Simulation summary

We ran r²SCAN on HSE06 geometries on interstitial N in InGaZnO4 (space group P2/m) (Ga and Zn ordered in rows, charge +1, spin 1, about Cs symmetry, nucleus: In with 5 O at 2.09 to 2.26 Å and 1 N at 2.26 Å, 2.26 Å from the atom with the most spin, mean of 2 alike) (remark: this charge is never the stable one) and found that its C$_Q$(¹¹⁵In) is 171 MHz and its Voronoi spin population of the atom is 0.028 electrons.

We ran r²SCAN+rVV10//rev-vdW-DF2 on solid Ta(C8H5F3NO)(OiPr)4 (C8H5F3NO has SMILES [O-]C(=Cc1ccccn1)C(F)(F)F) (P21/c molecular solid, 4 f.u. in each primitive cell, hypothetical packing borrowed from the analogous niobium compound) (remark: the same calculation in rev-vdW-DF2 missed its lab check on differences between like compounds) and found that its static-lattice sublimation energy is 148.5 kJ mol⁻¹ and its latent heat of sublimation at 298 K, estimated by subtracting 2RT from the static energy is 143.5 kJ mol⁻¹.

We ran RPBE on rescaled r²SCAN geometries on a suspended 0.6 nm diameter [110]-oriented nanowire of TiAl (space group #123) (indices of the four-atom cell, 5 atoms per repeat, as Al3Ti2) and found that its Fermi-level DOS per atom is 0.860 states/(eV atom).

When a t-HfO$_2$ (001) slab in vacuum (P42/nmc, 6 cation layers) (indexing cell 3.6 Å × 3.6 Å × 5.2 Å, H$_2$O uptake of 4 per 25 Å² per side) is calculated with r²SCAN+rVV10 (remark: not checked against measurements; the film left that phase as it relaxed, and what it became depends on the search; some molecules are loosely bound and turn easily; sensitive to the arrangement of H), the mean bond length of oxygen with 3 cation neighbours on the face of higher vacuum level E$_{vac}$ is 2.12 angstrom, the mean Bader charge on O atoms coordinated to 3 cations on the higher-vacuum-level face is -1.33 e, the average bond distance d$_{avg}$ on the higher-vacuum-level face for OH coordinated by 1 cation is 2.10 angstrom, the avg. Bader charge of 1-fold cation-coordinated OH on the slab face with higher E$_{vac}$ is -0.69 e, the avg. bond length of OH bound to 2 cations (higher-E$_{vac}$ face) is 2.14 angstrom and the mean Bader charge on OH coordinated to 2 cations on the higher-vacuum-level side is -0.67 e.

We ran scalar-relativistic r²SCAN on an isolated system of one neutral boron atom and one neutral phosphorus atom (pair potential normalized to the Coulomb repulsion of the bare nuclei, lowest electronic state obtained) (remark: not checked against measurements) and found that its Coulomb screening factor for atoms 0.07 Å apart is 0.632, its Coulomb screening factor for atoms 0.1 Å apart is 0.537, its Coulomb screening factor for atoms 0.125 Å apart is 0.472, its Coulomb screening factor for atoms 0.15 Å apart is 0.419, its Coulomb screening factor for atoms 0.2 Å apart is 0.340 and its Coulomb screening factor for atoms 0.25 Å apart is 0.282.

We ran PBEsol on ZrO$_2$ with the monoclinic P21/c structure and 6.25% cationic substitution by Ce (epitaxial constraint: polar phase (111), biaxial strain +3%, orientation of lowest energy for this phase, 1 SQS, Zr$_{30}$Ce$_2$O$_{64}$) (remark: not checked against measurements) and found that its energy referenced to the polar Pca21 film is -44.6 meV per formula unit.

We ran PBE0-D3(BJ)//ωB97X-D3(BJ) on the homogeneous gas reaction in which Rh(CH$_2$CHCH$_2$)$_3$ and Al(C$_2$H$_5$)$_3$ swap ligands to yield Rh(CH$_2$CHCH$_2$)$_2$(C$_2$H$_5$) and Al(CH$_2$CHCH$_2$)(C$_2$H$_5$)$_2$ (remark: not checked against measurements; DFT didn't confirm the whole path; part of the path wasn't followed, so the barrier may be higher) and found that its enthalpy of the singlet transition state for step 1 of 2 relative to the separated reactants at 298 K is 9.6 kJ mol⁻¹.

We ran B3LYP-D4/C-PCM on the first transition state in the aqueous cleavage of the Si-O bond of Si(OH)2F-OH by F⁻ (3 further explicit waters, etchant at 1 mol/L, associative path; at this point: Si-F forms) and found that its silicon–oxygen separation along the bond to the leaving group is 1.644 angstrom, its modulus of the imaginary frequency ω$_i$ is 178 1/cm, its length of the forming Si–F bond is 2.187 angstrom and its ∠(forming bond, bond to LG) is 85 °.

When the initial uptake of MoCl5 after the inhibitor aniline (100 Pa; a layer with a one-molecule gap in each cell wherever it stays) on bare Mo(110) versus α-cristobalite SiO2(101) with 4.9 single silanols per nm² (at 10 Pa precursor) is calculated with transition-state theory on optB88-vdW//r²SCAN+rVV10 (no better than guessing on published processes) (remark: r2SCAN+rVV10 missed its lab check on sticking probabilities; first steps on ideal surfaces, not a film's selectivity; this approach missed its lab check on selectivity; uptake on Mo(110) may be too high; uptake on hydroxylated cristobalite may be too high), the log10 of the uptake rate on Mo(110) over that on hydroxylated cristobalite (250 °C) is 0.0, the log10 of the uptake rate on Mo(110) over that on hydroxylated cristobalite (400 °C) is 0.0 and the log10 of the uptake rate on Mo(110) over that on hydroxylated cristobalite (550 °C) is 0.1.

When an isolated system of one neutral sodium atom and one neutral ruthenium atom (lowest electronic state found, relative to the separated-atom limit) is calculated with scalar-relativistic LDA (remark: not checked against measurements), the V(r = 0.2 Å) is 9007.3 eV, the V(r = 0.25 Å) is 5540.7 eV, the V(r = 0.3 Å) is 3605.6 eV, the V(r = 0.35 Å) is 2474.2 eV, the V(r = 0.4 Å) is 1772.8 eV and the V(r = 0.45 Å) is 1298.1 eV.

When Mo(321) with adsorbed BHI2 is calculated with detailed balance with unit sticking on optB88-vdW//rev-vdW-DF2 (remark: the same calculation in rev-vdW-DF2 missed its lab check on binding energies; some starts fell apart, so it may be short-lived), the log10 of the rate constant for desorption in s⁻¹ at 200 °C is 2.3, the log10 of the rate constant for desorption in s⁻¹ at 300 °C is 4.8 and the log10 of the rate constant for desorption in s⁻¹ at 400 °C is 6.5.

We ran PBE0-D3(BJ)//ωB97X-D3(BJ) on the gas-phase dissociative ionization e⁻ + SiOBr → SiBr⁺ + O + 2 e⁻ (remark: not checked against measurements) and found that its thermodynamic threshold energy at 0 K is 12.88 eV.

We ran a collision-limit estimate on r²SCAN-D4//PBE0-D3(BJ) on the gas-phase reaction Mo(NtBu)2Et2 → Mo(NtBu)2Et + Et (remark: not checked against measurements) and found that its log10 of the upper limit to the high-pressure-limit rate constant (s⁻¹) at 200 °C is -7.1, its log10 of the upper limit to the high-pressure-limit rate constant (s⁻¹) at 300 °C is -2.3 and its log10 of the upper limit to the high-pressure-limit rate constant (s⁻¹) at 400 °C is 1.0.

When the gas-phase dissociative electron attachment e⁻ + GeH3(OiPr) → GeH3⁻ + OiPr is calculated with r²SCAN-D4//ωB97X-D3(BJ) (remark: not checked against measurements), the thermodynamic threshold energy at 0 K is 1.92 eV.

We ran rev-vdW-DF2 on Ta in place of one Si atom 3.2 Å below the Si-terminated Mo3Si(110) surface and found that its Ta height above the topmost atoms of the clean surface is -3.16 angstrom, its off-centre displacement of the tantalum atom is 0.08 angstrom, its nearest Ta–Mo separation is 2.70 angstrom, its net charge on tantalum (Bader partitioning) is 0.55 e and its maximum displacement of the host atoms is 0.13 angstrom.

When Sn on Ge's site at the perfect screw dislocation in Ge (space group Fd-3m) (Burgers vector 1/2⟨110⟩, line along ⟨110⟩, core structure: glide set, reconstructed with a double period, one defect per 16.1 Å of line) is calculated with r2SCAN (remark: this method missed its lab check in Si; the clean dislocation would itself be charged), the defect–dislocation binding energy for q = 0, positive for attraction is 0.21 eV.